Relaxed structures from a DFT study of the gas-phase oxidative addition Rh(CH2CHCH2)(CO) + N2H4 → Rh(CH2CHCH2)(NH2)2(CO)

They can include metastable forms and fragments. Learned potentials proposed many of the starting structures.

A free molecule (4 C, 9 H, 2 N, 1 O and 1 Rh atoms, singlet), relaxed in ωB97X-D3(BJ):
17
pbc="F F F"
Rh -0.286 -0.164 -0.316
C -0.238 0.829 1.599
H 0.249 0.06 2.201
H -1.169 1.256 1.984
C 0.517 1.592 0.683
H 0.105 2.544 0.327
C 1.533 0.97 -0.074
H 1.93 1.503 -0.942
H 2.172 0.214 0.387
C -1.356 1.088 -1.341
O -2.004 1.78 -1.968
N 0.785 -1.577 0.695
H 0.117 -2.23 1.103
H 1.283 -2.133 0.002
N -1.067 -1.612 -1.266
H -1.76 -1.55 -1.996
H -0.81 -2.57 -1.078

The reactants' complex (4 C, 9 H, 2 N, 1 O and 1 Rh atoms, singlet), relaxed in ωB97X-D3(BJ):
17
pbc="F F F"
Rh 0.217 0.169 -0.282
C 0.956 2.147 -0.112
H 0.602 2.948 -0.769
H 2.046 2.02 -0.092
C 0.19 1.833 1.042
H -0.794 2.296 1.176
C 0.529 0.697 1.809
H 1.587 0.436 1.948
H -0.145 0.377 2.61
C 0.095 0.229 -2.136
O 0.041 0.361 -3.279
N -0.296 -1.914 -0.017
H 0.389 -2.448 -0.545
H -0.195 -2.161 0.961
N -1.637 -2.244 -0.402
H -1.917 -1.572 -1.106
H -1.67 -3.175 -0.805
